First-principles data

[r²SCAN with semicore states] amorphous In-Zn-O with In:Zn = 1:2, Zn atom (bonded to 5 O at 1.90 to 2.44 Å), non-defective cell, melt-quench realization 7 (remark: such values missed their lab check; a learned potential made the glass): quadrupole coupling C_Q of ⁶⁷Zn = -14.4 MHz